Calculated properties

NbW₃TiC₅ [P3m1, no. 156] by PBEsol -> net magnetic moment 0.03 μB per atom